First-principles data

Nb2AlN in R-3m / DFT-LDA / electronic density of states near the Fermi level (within about 0.2 eV): 0.721 states/eV per atom / mean magnitude of the group velocity on the Fermi surface: 2.577 10⁵ m/s
Ti2WAl3 in Cmmm / DFT (PBEsol) / electronic density of states near the Fermi level (within about 0.2 eV): 0.664 states/eV per atom / Hill-averaged shear modulus GH: 70.66 GPa / isotropic Young's modulus in the Voigt–Reuss–Hill (VRH) scheme: 182.0 GPa / Drude plasma energy ħω_p averaged over directions: 4.411 eV / ρ0λ averaged over transport directions: 11.09 10⁻¹⁶ Ω m² / ν (Hill average): 0.288
tetragonal MgNi2P2 in I4/mmm, #139 / SCAN / electronic density of states near the Fermi level (within about 0.2 eV): 0.408 states/eV per atom
tetragonal ZrV3P2 in I4mm, #107 / HSE12s / electronic density of states near the Fermi level (within about 0.2 eV): 0.479 states/eV per atom